DFT results

When ScVSe2Te2 (#187) is calculated with WC, the net moment is 0.2 μB/atom.